Calculated properties

According to rev-vdW-DF2, the AlH(CH3)I* → AlH(CH3)* + I* step on the (001) face of Al/Cu-terminated η2-CuAl, indexed with b < c < a has an Al-I bond length in the transition state (breaking bond) of 3.31 Å, a TS imaginary mode frequency with a frozen slab (absolute value) of 97 1/cm and a zero-point energy correction to the forward activation energy of -0.01 eV. According to rev-vdW-DF2, the surface reaction Al(C2H5)I* → Al(C2H5)* + I* over θ-CuAl2(101) (Al/Cu termination) has an Al-I bond length in the transition state (breaking bond) of 2.96 Å, a TS imaginary mode frequency with a frozen slab (absolute value) of 23 1/cm, a Bader charge on the adsorbate in the transition state (net) of 0.06 e and a zero-point energy correction to the forward activation energy of -0.01 eV.